First-principles data

- Ta5W3(110) slab in #123: r2SCAN (remark: on (110), with the saddle 1.99 eV below the gas) energy barrier for dissociating gaseous N2 on the surface (r²SCAN) 0.00 eV